Computed values

AlPtMg [P6₃/mmc]; LDA (remark: doubtful: it includes the strain energy of another functional's geometry); formation energy from the elements -0.82 eV/atom
delafossite AgAlO2 [R-3m]; PBEsol; formation energy from the elements -2.02 eV/atom
Rh10SnPb [Cmmm], 1 + 1 superlattice; PBEsol; formation energy from the elements -0.04 eV/atom
CoLa [P6₃/mmc]; AM05 (remark: doubtful: it includes the strain energy of another functional's geometry); formation energy from the elements 0.02 eV/atom